Computed values

2H-tungsten diselenide, hydrogen-hydrogen pair (H(i)–H(i)), 2H polytype, at the measured lattice, charge 0, Ci but nearly C2h symmetry, local vibrational mode: the 3rd highest of 5, mainly a rattling of the whole H2 molecule by r2SCAN -> harmonic wavenumber 635 cm-1, harmonic wavenumber (D in place of H at both of the defect's H) 456 cm-1
methylated a-SiO2 representing SiOCH, with surface densities of 2.8 nm⁻² for Si-CH3 and 1.4 nm⁻² for OH, reaction O-H* + Ru(EtCp)2 → O-Ru(EtCp)* + EtCpH (Ru(EtCp)2 = bis(ethylcyclopentadienyl)ruthenium) at a full inhibitor layer of (dimethylamino)dimethyl(3,3,3-trifluoropropyl)silane (bound by SiMe2(C2H4CF3)(NMe2) + H* → SiC5H10F3* + C2H7N; 0.7 per nm²), 1.45 nm² cell by HSE06-D3(BJ)//r2SCAN+rVV10 (remark: not checked against measurements; an unconfirmed saddle; includes a rearrangement of the surface; one patch of a glass that a learned potential made; the slab may have a lower form) -> transition-state energy (relative to the separated reactants) 1.99 eV, activation barrier (from the adsorbed state) 2.79 eV, shift of the transition-state energy by the inhibitor (inhibited less uninhibited surface, each at its best site) 0.75 eV
N on O's site in amorphous In-Zn oxide (In:Zn = 1:5), at an O site originally bonded to Zn at 1.96 Å, Zn at 1.99 Å, Zn at 2.01 Å, Zn at 2.09 Å by DD-PBE0 (remark: a learned potential made the glass; not checked against measurements, and a related check on crystals missed; one site in one model) -> transition level below conduction band (+1/-1) 0.85 eV, transition level above valence band (+1/-1) 1.99 eV
gas-phase dissociative electron attachment e⁻ + ZnEt(CF3) → ZnEt⁻ + CF3 by PBE0-D3(BJ)//ωB97X-D3(BJ) (remark: not checked against measurements) -> thermochemical threshold energy at 0 K 2.26 eV